Calculated properties

- orthorhombic Cs2AgNbSe4 (space group Fddd): DFT-PBEsol static permittivity 7.7
- VCoSi (space group F-43m): AM05 (remark: without LO-TO splitting) top optical phonon 377 cm-1